We ran LAK on r2SCAN geometries on a Ga atom (bonded to 5 O; 3.86 Å from the defect) at interstitial H (charge -1; as a hydroxyl; nearest metals Ga at 2.3 Å, Zn at 2.4 Å, Ga at 2.5 Å, Ga at 2.6 Å and Ga at 2.7 Å) in amorphous ternary oxide containing gallium and zinc in a mole ratio of 5 to 1 (remark: such values missed their lab check; a learned potential made the glass; metals trap two of the electrons, and in HSE06 such forms are almost never as stable as charge +1; includes a lasting rearrangement of the glass) and found that its ⁷¹Ga quadrupolar coupling constant C_Q is 16.3 MHz.